Simulation summary

orthorhombic Ti₃CrB₄ (Pmmm, no. 47); r²SCAN+SOC; magneto-crystalline anisotropy energy density K_MCA: 0.0099 MJ/m³; magnetocrystalline anisotropy energy: 0.0050 meV per magnetic atom
cobalt triantimonide skutterudite, at T = 600 K; r²SCAN; phononic part of the thermal conductivity: 6.0 W m⁻¹ K⁻¹; phonon thermal conductivity κ_ph in grains of size 100 nm: 3.2 W m⁻¹ K⁻¹; lattice contribution to the thermal diffusivity: 3.4 mm²/s
Au2(SeO3)2(SeO4) (Cmc21), K on Au's site; r²SCAN+rVV10 with HSE06 band edges (remark: further charges may be stable); (1−/2−) level relative to the valence band maximum: 1.89 eV; (1−/2−) level's depth below the conduction band minimum: 0.78 eV
a-Ni₆₁Cu₁₆Ca₁₃Ti₁₀ (at.%); r²SCAN (remark: a learned potential made the glass; the density missed its lab check); modulus of elasticity: 80.055 GPa; mean coordination by solid-angle shells: 11.730; mean bond length by solid-angle shells: 2.649 Å